DFT results

compound  symmetry  case  theory  remark  result
4H-SiC  P63mc  Mg on Si's site next to Sc on Si's site, in its lowest form at each charge  HSE06  the spin is unsure; not checked against measurements  lowest principal value of the elastic dipole (positive if it expands the crystal) (charge -1, Fermi level at the valence band top) 19.6 eV; middle principal value of the elastic dipole (positive if it expands the crystal) (charge -1, Fermi level at the valence band top) 23.3 eV; highest principal value of the elastic dipole (positive if it expands the crystal) (charge -1, Fermi level at the valence band top) 29.8 eV
amorphous In-Ga mixed oxide with a molar In-to-Ga ratio of 1:2  -  Ga atom (bonded to 5 O; to 4 O without the defect; 2.69 Å from the defect) at an O vacancy holding one H (charge +1; as H on metal; the missing O was bonded to 3 Ga; nearest metals Ga at 1.9 Å, Ga at 2.3 Å, Ga at 2.7 Å, Ga at 2.9 Å and Ga at 2.9 Å)  r²SCAN  not checked against measurements; a learned potential made the glass; without the cell's charged background, about 0.2 eV higher per unit of positive charge; with the core hole its sign may differ  initial-state Ga 1s binding-energy shift (relative to its element's mean in the defect-free film) 0.84 eV; initial-state Ga 1s binding-energy shift (relative to the same atom without the defect) 0.41 eV
β-Ga2O3  C2/m  Mg–Ge complex (Mg_Ga–Ge_Ga), charge +1, spin 1/2, on the Ga site with 4 O at a mean 1.84 Å and the Ga site with 6 O at a mean 2.00 Å, about C1 symmetry, nucleus: O with 3 Ga at 1.91 to 2.04 Å, 2.34 Å from the atom with the most spin  r²SCAN on HSE06 geometries  in a test radical the isotropic part was over 25% off the all-electron value  isotropic ¹⁷O hyperfine coupling a -78.1 MHz; axial ¹⁷O hyperfine coupling b (A∥ = a + 2b) -59.8 MHz
baddeleyite-type HfO2  -  F–Nb complex (F_i–Nb_Hf), charge -1, spin 1/2, about C1 symmetry  HSE06  -  net spin on all the F atoms 0.01 electrons; net spin on all the Hf atoms 0.02 electrons; net spin on all the Nb atoms 0.80 electrons; net spin on all the O atoms 0.17 electrons